formula & space group & theory & Voigt–Reuss–Hill shear modulus [GPa] & Young's modulus (Voigt–Reuss–Hill average) [GPa] & elastic tensor component C11 [GPa] & elastic tensor component C12 [GPa] & elastic tensor component C44 [GPa] & Hill-averaged Poisson ratio \\
\hline
PbSi7C8 & F-43m, cubic & PET-OMAD-S (machine-learned potential) & 137.2 & 333.3 & 326.1 & 129.2 & 171.3 & 0.215 \\